{"compound": "HfTiZnGa", "space_group": "I-4m2", "method": "LDA (VWN)", "density of states within about 0.2 eV of the Fermi level [states/eV per atom]": 0.810, "mean Fermi velocity [10⁵ m/s]": 3.345}